Simulation summary

r2SCAN molecular dynamics predicts that the recoil ejection of F from the surface of (110) surface of molybdenum, initially bare, with 1.2 fluorine atoms added per square nanometer (kick along the outward normal to the F atom, which has 3 F-Mo bonds to the surface and is outermost, 0.84 nm² cell at 0 K, one trajectory after a recoil of 5.442 eV) (remark: the fragment may still share charge with the slab where its flight was stopped) has a F rise (t = 7.44 fs) of 0.54 Å, a F rise (t = 15.84 fs) of 1.07 Å, a F rise (t = 24.03 fs) of 1.51 Å, a F rise (t = 35.73 fs) of 2.04 Å, a F rise (t = 49.63 fs) of 2.57 Å and a F rise (t = 62.33 fs) of 3.02 Å.
r2SCAN molecular dynamics predicts that the recoil ejection of F from the surface of aminated monoclinic HfO2(001), with 3.8 bridging NH2 and 3.8 bridging OH per nm², then modified (added HF: 5.7 per nm²) (kick along the outward normal to the F atom, which has 1 F-Hf bond to the surface and lies 2.32 Å below the highest atom, 1.06 nm² cell at 0 K, one trajectory after a recoil of 8.616 eV) (remark: the fragment may still share charge with the slab where its flight was stopped) has a F rise (t = 5.87 fs) of 0.54 Å, a F rise (t = 12.2 fs) of 1.07 Å, a F rise (t = 17.88 fs) of 1.52 Å, a F rise (t = 25.07 fs) of 2.06 Å, a F rise (t = 31.29 fs) of 2.50 Å and a F rise (t = 39.08 fs) of 3.04 Å.
r2SCAN molecular dynamics gives the recoil ejection of F from the surface of clean MgO(100) after replacing O with 2 F at 0.7 nm⁻² (kick along the outward normal to the F atom, which has 5 F-Mg bonds to the surface and lies 1.86 Å below the highest atom, 1.41 nm² cell at 0 K, one trajectory after a recoil of 15.3 eV) a F rise (t = 40.03 fs) of 3.53 Å, a F rise (t = 48.05 fs) of 4.01 Å and a F rise (t = 57.7 fs) of 4.55 Å.